Calculated properties

Crystal; Space group; Method; Result
CsMgVI6; C2; r²SCAN+U+rVV10; "hole mass (along a) 0.86 m_e; hole mass (along b) 3.5 m_e; hole mass (along c) 41 m_e"
C8H4K2O4; P21/c; r²SCAN+rVV10; "hole mass (at 10° from [10−1]) 4.3 m_e; hole mass (at 5° from [101]) 7.6 m_e; hole mass (along b) 41 m_e"